Calculated properties

Q: What does HSE06 (partly with r²SCAN force constants) + T-matrix and Boltzmann transport give for Sb on In's site in bixbyite In2O3 [Ia-3] (S6-symmetric In site, charge +2, no free-carrier scattering, 1e20 defects/cm³) (remark: the same calculation in r2SCAN missed its lab check on dopants that give free carriers; the defect's scattering is probably a little low)?
A: The relative decrease in lattice thermal conductivity κL at 300 K is 4.4 % and the increase in thermal resistivity at 300 K is 3.6 m K/kW.

Q: What does RPBE on r²SCAN+rVV10 geometries give for a shorted capacitor of polar (Pca21) Hf0.5Zr0.5O2 (111) between Ru(0001) electrodes (6 cation planes thick, ordered alloy, hcp Ru strained to fit the film, abrupt single-domain model, polarization counted from cubic fluorite, polarized from bottom to top, with one added H atom just above cation plane 4 from the bottom (by its place in the cubic fluorite), one per 45 Å², neutral cell) (remark: not checked against measurements)?
A: The formation energy of the added H (relative to H2 at 0 K, uncorrected) is 0.98 eV.

Q: What does B2GP-PLYP-D3(BJ)//ωB97X-D3(BJ) give for the gas-phase dissociative ionization e⁻ + MoCp2(OH)2 → MoCp2(OH) + OH⁺ + 2 e⁻ (remark: not checked against measurements)?
A: The thermochemical threshold at 0 K is 16.00 eV.

Q: What does r²SCAN + Landauer transport give for the Σ11(113)[1-10] symmetric tilt GB in fcc Cu (remark: this method missed its lab check)?
A: The resistance–area product (RA) is 0.0650 fΩ m², the mean electron reflection probability is 6.86 % and the Landauer conductance per unit cross-sectional area is 1.056 ×10¹⁵ S/m².